Simulation summary

According to DFT (r2SCAN), a Ga dangling bond back-bonded to three As atoms near the Al2O3/In0.5Ga0.5As(110) interface (In0.5Ga0.5As side, 1.1 Å from interface 1, i.e. the upper (110) face of In0.5Ga0.5As meeting Al2O3) (remark: one site in one model; one charge is only metastable; a charge may be bound only by the small cell; the same calculation in HSE06 failed its lab check on Si and SiC) has a (+1/-1) charge transition level above the VBM of In0.5Ga0.5As of 0.68 eV and a (0/-1) charge transition level above the VBM of In0.5Ga0.5As of 0.64 eV.